Within DFT-PBEsol, SnO₂ [P4₂/mnm, tetragonal] (rutile structure, uniaxial tensile stress along [001]) (remark: the same calculation in r2SCAN missed its lab check; in r2SCAN an instability sets in before the peak) is found to have a tensile σ_ideal (first true-stress peak) of 33.4 GPa.

a perfect crystal of C11b MoSi2 (normal tension on (103) at 0 K, lateral lattice clamped, no shear, smallest repeating cell (slip-free)) was studied in RPBE (remark: not checked against measurements), where its theoretical tensile strength from the maximum of the normal stress–strain curve equals 36.6 GPa.

Within DFT-PBEsol, Ti2AlC [P63/mmc] (MAX-phase structure, in tension along [2-1-10], other stresses relaxed) (remark: the same calculation in r2SCAN missed its lab check) is found to have a tensile σ_ideal (first true-stress peak) of 31.9 GPa.

Within HSE06 on r2SCAN geometries, ZnO [P6₃mc, hexagonal] (wurtzite, [0001] tension at a fixed hydrostatic pressure of 4 GPa, other stress components relaxed, stress and strain relative to the hydrostatic state) (remark: not checked against measurements) is found to have a tensile σ_ideal (estimated at r2SCAN ε_peak) of 31.7 GPa.

SiC [F-43m] (in tension along [211], other stresses relaxed) was studied in RPBE (remark: the same calculation in r2SCAN missed its lab check), where its tensile σ_ideal (first true-stress peak) equals 45.8 GPa.

VN [Fm3̄m, cubic] (under uniaxial tension along [110], all other stress components relaxed) was studied in RPBE (remark: the same calculation in r2SCAN missed its lab check; in r2SCAN the structure is unstable, or nearly so, even before it's strained; earlier instabilities weren't tested), where its tensile σ_ideal (first true-stress peak) equals 47.7 GPa.

the RuAl Σ3 (111)[11̄0] symmetric tilt grain boundary (CsCl-type structure) (elongated perpendicular to the interface at 0 K, in-plane lattice constrained, 28-site bicrystal, least width 4.2 Å, interfaces separated by 12 Å, 450 eV cutoff) was studied in RPBE (remark: not checked against measurements; usually a few % past an instability), where its theoretical tensile strength from the maximum of the normal stress–strain curve equals 25.0 GPa.

GaSb [F-43m] (under a constant hydrostatic tension of 2 GPa, in tension along [111], other stresses relaxed, stress and strain counted from the hydrostatic state) was studied in DFT-PBEsol (remark: not checked against measurements), where its tensile σ_ideal (first true-stress peak) equals 7.48 GPa and its engineering tensile strain at peak stress equals 15 %.

BN [P6₃mc, hexagonal] (wurtzite, uniaxial tension along [21̄1̄0], all other stress components relaxed) was studied in HSE06 on r2SCAN geometries (remark: the same calculation in r2SCAN missed its lab check; in r2SCAN an instability sets in before the peak), where its tensile σ_ideal (estimated at r2SCAN ε_peak) equals 100.7 GPa.

Ordered Cd-for-W substitution (1 per 16 W sites) in W [Im3̄m, cubic] (uncharged W₁₅Cd ordered cell, symmetry Pm-3m, pulled along [100] under uniaxial stress) was studied in RPBE (remark: not checked against measurements; earlier instabilities weren't tested), where its tensile σ_ideal (first true-stress peak) equals 20.0 GPa, its engineering tensile strain at peak stress equals 16.4 % and its change in ideal tensile strength relative to the pure host equals -26.9 %.

a perfect crystal of hcp Ru (normal tension on (101̄5) at 0 K, lateral lattice clamped, no shear, smallest repeating cell (slip-free)) was studied in RPBE (remark: not checked against measurements), where its theoretical tensile strength from the maximum of the normal stress–strain curve equals 37.7 GPa.

Within DFT (r2SCAN), a perfect crystal of CsCl-type RhAl (pulled normal to (111) at 0 K with the lateral lattice held and no shear, in its smallest cell, which allows no slip) (remark: not checked against measurements) is found to have a theoretical tensile strength from the maximum of the normal stress–strain curve of 31.2 GPa.

Ordered Te-for-As substitution (1 per 8 As sites) in GaAs [F4̄3m, cubic] (neutral Ga₈As₇Te supercell, space group F4̄3m, uniaxial tension along [111], all other stress components relaxed) was studied in DFT (r2SCAN) (remark: not checked against measurements; earlier instabilities weren't tested), where its tensile σ_ideal (first true-stress peak) equals 10.2 GPa, its engineering tensile strain at peak stress equals 15 % and its change in ideal tensile strength relative to the pure host equals -22.6 %.

Ordered Bi-for-N substitution (1 per 8 N sites) in AlN [P6₃mc, hexagonal] (WZ structure, P3m1 Al₈N₇Bi cell, charge state q = 0, tension ∥ [0001], other σij = 0) was studied in HSE06 on r2SCAN geometries (remark: not checked against measurements; earlier instabilities weren't tested), where its tensile σ_ideal (estimated at r2SCAN ε_peak) equals 20.8 GPa.

Ordered Cr-for-Mo substitution (1 per 16 Mo sites) in Mo [Im3̄m, cubic] (uncharged Mo₁₅Cr ordered cell, symmetry Pm-3m, pulled along [100] under uniaxial stress) was studied in DFT-PBEsol (remark: not checked against measurements; earlier instabilities weren't tested), where its tensile σ_ideal (first true-stress peak) equals 28.9 GPa, its engineering tensile strain at peak stress equals 11.8 % and its change in ideal tensile strength relative to the pure host equals -4.0 %.

HfN [Fm3̄m, cubic] (under uniaxial tension along [110], all other stress components relaxed) was studied in RPBE (remark: the same calculation in r2SCAN missed its lab check; in r2SCAN an instability sets in before the peak), where its tensile σ_ideal (first true-stress peak) equals 41.1 GPa.